Computed values

[rev-vdW-DF2//r2SCAN+rVV10] amorphous HfO₂ surface bearing 6.7 OH groups per nm², reaction HfCl4 → HfCl3* + Cl* at a full inhibitor layer of 1-hexyne (bound by BuCCH + OH* → C6H9* + H2O; 5.0 per nm²), less one molecule per cell,, 1.19 nm² cell (remark: not checked against measurements; one patch of a glass that a learned potential made; the top may be a constrained point on the way into the layer): energy of the transition state with respect to the separated reactants = -0.04 eV, ΔE‡ shift of the TS level by the inhibitor (inhibited − uninhibited, best site on each) = 1.72 eV
[rev-vdW-DF2//r2SCAN+rVV10] clean Ru(0001) surface, reaction [C4H9S]* + CCTBA → [C4H9S]Co2(CO)5(C6H10)* + CO (CCTBA = dicobalt hexacarbonyl tert-butylacetylene) at a full inhibitor layer of butanethiol (bound by BuSH → C4H9S* + ½ H2; 5.7 per nm²), 1.57 nm² cell (remark: not checked against measurements; from a constrained structure, not a true saddle): energy of the transition state with respect to the separated reactants = 7.13 eV, transition-state energy relative to the adsorbed state = 7.74 eV